DFT results

r2SCAN run on monoclinic In4SSe in C2/m finished: electronic density of states near the Fermi level (within about 0.2 eV) = 0.278 states/eV per atom
rVV10 run on trigonal Zr2S2SeTe in P3m1 finished: electronic density of states near the Fermi level (within about 0.2 eV) = 0.235 states/eV per atom, GH = 20.11 GPa, VRH-averaged elastic modulus E = 50.51 GPa, elastic stiffness coefficient c11 = 99.36 GPa, elastic stiffness coefficient c12 = 24.06 GPa, elastic stiffness coefficient c13 = 13.19 GPa